CH3SeH on a Sn–Ge dimer of Si(100) at −3% strain | PySCF (PBE-D3) | binding energy of the intact molecule 0.703 eV | barrier to moving the hydrogen 0.235 eV | binding energy of the split molecule 1.84 eV | energy released on splitting 1.14 eV
CH3SH on a Sn–Ge dimer of Si(100) at −1% strain | PySCF (PBE-D3) | binding energy of the intact molecule 0.679 eV | barrier to moving the hydrogen 0.339 eV | binding energy of the split molecule 1.67 eV | energy released on splitting 0.988 eV